DFT results

formula  space group  case  theory  remark  result  measured
monoclinic SrLaZnRuO<sub>6</sub>(011) surface  #7  -  r²SCAN  may be polar  surface energy 1.2 J m⁻²  -
tetragonal CuSbAs<sub>2</sub>(112) surface  #122  -  RPBE  on the As side of (112), next to As  RPBE activation energy for CO<sub>2</sub> dissociation from the gas phase 1.997 eV; RPBE energy of CO<sub>2</sub> fragments coadsorbed on neighboring sites 1.59 eV; DFT-RPBE transition state energy for dissociative chemisorption of CO<sub>2</sub> 2.00 eV  -
orthorhombic KCuTiTe<sub>3</sub>  #63  -  r2SCAN+rVV10  -  mass density 5.41 g/cc; decomposition energy (negative if stable) 31 meV/atom; cohesive energy 3.70 eV/atom; density of states at the Fermi energy 0.10 per eV per atom  -
monoclinic CsNi<sub>2</sub>As<sub>2</sub>  #12  -  r²SCAN  -  magnetic moment per atom 0.0 μ_B/atom  -
cubic palladium diselenide  -  -  r2SCAN+rVV10  -  mass density 7.35 g/cc; cohesive energy 3.58 eV/atom; density of states at the Fermi energy 0.588 per eV per atom  PdSe2 (distorted pyrite-type orthorhombic, Pbca): density = 6.77 g/cm³
SrY2Se4  Pnma  -  r2SCAN+rVV10  -  mass density 5.01 g/cc; decomposition energy (negative if stable) -34 meV/atom; cohesive energy 5.34 eV/atom  density = 5 g/cm³ (CaFe2O4 type, X-ray density)
monoclinic CaPt<sub>2</sub>Al<sub>3</sub>  #12  -  r²SCAN  -  magnetic moment per atom 0.0 μ_B/atom  -
orthorhombic Hf<sub>2</sub>ZnAl<sub>5</sub>  #55  -  r²SCAN  -  mass density 7.00 g/cc; decomposition energy (negative if stable) 9 meV/atom; cohesive energy 4.44 eV/atom; density of states at the Fermi energy 0.28 per eV per atom  -
monoclinic CsBiSiS<sub>4</sub>  #14  -  G₀W₀@r2SCAN (with r2SCAN's spin-orbit coupling added)  -  calculated direct QP gap (G₀W₀+SOC) 3.26 eV; calculated direct QP gap minus fundamental QP gap (G_0W_0, SOC included) 0.06 eV  -
tetragonal K<sub>2</sub>MgBr<sub>4</sub>  #139  -  HSE06  -  calculated energy band gap 5.0 eV  -
rhombohedral Sr<sub>2</sub>Mg<sub>7</sub>(01-18) surface  #166  -  r²SCAN  -  electron work function 3.1 eV  -
Ta5N6  P63/mcm  (10-12) surface  r²SCAN  -  electron work function 3.4 eV  -
GdB2O4(OH)  P21/c  -  r2SCAN+U ΔSCF, scaled to measurement  -  estimated energy of the first Ce³⁺ 4f–5d absorption band 3.51 eV  -
orthorhombic Ba<sub>3</sub>WN<sub>4</sub>  #61  -  HSE06  -  magnetic moment per atom 0.0 μ_B/atom  -
cubic scandium(III) oxide  #206  -  HSE06  -  calculated direct gap E<sub>g</sub>^dir 5.69 eV  band gap = 6.0 eV (cubic)
La6TeO12  R-3  -  HSE06  -  calculated energy band gap 4.6 eV  -
rhombohedral RbNdS<sub>2</sub>(0001) surface  #166  -  r2SCAN+rVV10  -  surface energy 0.6 J m⁻²  -
monoclinic ordered Al<sub>2</sub>CSe<sub>0.5</sub>S<sub>0.5</sub>  #7  -  HSE06  -  calculated direct gap E<sub>g</sub>^dir 3.36 eV; calculated E<sub>gap</sub> with SO coupling 3.34 eV  -
rhombohedral Zr<sub>6</sub>ON  #148  neutral v<sub>N</sub>  r²SCAN  -  vacancy-induced Δμ<sub>tot</sub> 0.00 Bohr magnetons  -
calcia  -  -  r2SCAN+U+rVV10  -  mass density 3.41 g/cc  density = 3.345 g/cm³ (lime, 299 K, X-ray cell volume)
monoclinic calcium tungsten oxide  #15  -  r²SCAN  -  mass density 6.29 g/cc; decomposition energy (negative if stable) 59 meV/atom; cohesive energy 6.39 eV/atom  CaWO4 (I41/a): density = 6060 kg/m³
monoclinic CsKGeS<sub>2</sub>  #12  -  HSE06  -  calculated direct gap E<sub>g</sub>^dir 2.70 eV; calculated E<sub>gap</sub> with SO coupling 2.56 eV  -
orthorhombic NaLiTe  #62  -  G₀W₀@r2SCAN  -  bandgap calculated with G0W0 4.19 eV  -
monoclinic ScHf<sub>3</sub>Si<sub>4</sub>(012) surface  #6  -  RPBE  on the ScHfSi2 side of (012), next to Hf, Sc and Si  RPBE activation energy for N<sub>2</sub> dissociation from the gas phase 0.88 eV  -